First-principles data

Pt2AuZn7 [P3m1] was studied in DFT-HSE06, where its density of states N(E) averaged over approximately E_F ± 0.4 eV equals 0.255 states/eV per atom.
Within DFT-r2SCAN, Au5In2 (001) [C2/c] (11.3 Å thin film) is found to have an electron work function of 4.43 eV.
Within DFT-HSE06, Rb4IrO4 [C2/m] is found to have a minimum distance between any two atoms of 1.905 Å.
Rh(Zr)⁰ in Zr4RhGa [I422] (24 atoms per supercell, pure elements as reference) was studied in DFT-r2SCAN, where its defect formation energy equals -0.07 eV.
PdCo2NiGe2 (11-20) [P3m1] (8.0 Å thin film) was studied in DFT-PBEsol, where its γ_surf equals 1.74 J/m^2.
MgRhZn [I4/mmm] was studied in DFT-r2SCAN, where its density of states N(E) averaged over approximately E_F ± 0.2 eV equals 0.416 states/eV per atom.
Within DFT (LDA), a sheet of TiSnS3Se (remark: doubtful) is found to have an ionization energy of 6.19 eV.
YPdGa2 [Cmcm] was studied in DFT-HSE06 (remark: doubtful: it includes the strain energy of another functional's geometry), where its heat of formation equals -0.95 eV/atom.
Within DFT-HSE06, Si(Al) in HfGaAl2 [I4/mmm] (site fraction 1/18) is found to have an energy of substitution of -0.04 eV.
W(Zr) in Sr2ZrAlO6 [Fm-3m] (site fraction 1/4) was studied in WC, where its density of states N(E) averaged over approximately E_F ± 0.4 eV equals 0.325 states/eV per atom.
Within DFT (LDA), As(Hg) in stannite Cu2HgGeS4 (site fraction 1/4) (remark: doubtful: it includes the strain energy of another functional's geometry) is found to have an energy of substitution of 1.60 eV.
Mn(Si) in Nb3Si2 [P4/mbm] (site fraction 1/12) was studied in DFT-r2SCAN, where its density of states N(E) averaged over approximately E_F ± 0.4 eV equals 0.519 states/eV per atom, its spin polarisation in the vicinity of the Fermi level equals -11.07 %, its cell spin magnetic moment equals 2.479 μB and its largest local spin magnetic moment μ_spin equals 3.006 μB.
Within DFT-PBEsol, V(Au)⁰ in Rh2AuIn [P4/mmm] (32-site supercell) is found to have a density of states N(E) averaged over approximately E_F ± 0.4 eV of 0.885 states/eV per atom.
Within DFT-PBEsol, Zr(Ru)⁰ in ZrRu2Sn [P4/mmm] (32-site supercell) (remark: doubtful: the moment doesn't fit the electron count, so bands are partly filled on this k-mesh) is found to have a calculated highest occupied to lowest unoccupied eigenvalue gap of 0.000 eV.
Within DFT-r2SCAN, V(Cs)⁰ in Cs2KIrH6 [Fm-3m] (40 atoms per supercell, pure elements as reference) is found to have a defect formation energy of 3.14 eV.
Pb(Al) in purple plague (gold dialuminide) (site fraction 1/16) was studied in DFT-r2SCAN, where its a equals 6.071 Å, its doped-site bond distance d_avg, averaged over the 4 nearest neighbours equals 2.757 Å and its relative change in volume per atom equals 3.038 %.
Within HSEsol, the (100) surface of Co2Pt [C2/m] (7.7 Å film) is found to have a density of states N(E) averaged over approximately E_F ± 0.2 eV of 0.239 states/eV per atom, a spin polarisation in the vicinity of the Fermi level of -7.96 % and a largest local spin magnetic moment μ_spin of 2.332 μB.
Hf2CoNi6 (001) [C2/m] (17.8 Å thin film) was studied in r2SCAN+rVV10, where its magnetization M equals 0.27 μB/atom.
The (001) surface of MgRhIn2 [Cmcm] (4.2 Å film) was studied in DFT-r2SCAN, where its calculated band-gap energy equals 0.00 eV.
A (11-20) slab of HfTe (about 7 Å thick, with selenium in place of the outermost tellurium) was studied in rMS-RPBEl, where its ionization energy equals 3.36 eV.
A neutral C vacancy (site 2 of 2) in Ta5Nb3C2N2 [P3m1] (48-atom cell, from the pure elements) was studied in DFT-PBEsol, where its defect formation energy equals 3.02 eV.
PdCo2Ge2 (101) [P4/mbm] (8.8 Å thin film) was studied in HISS, where its magnetization M equals 0.63 μB/atom.
Within HISS+SOC, a free-standing 2D crystal of V3Te2 [I4/mmm] (1L) is found to have an electron work function of 4.06 eV.
Within r2SCAN+rVV10+SOC, H(i)⁰ in LaRh2ZnSi [P4/nmm] (30 atoms per supercell, pure elements as reference) (remark: doubtful: it includes the strain energy of another functional's geometry) is found to have a defect formation energy of 0.02 eV.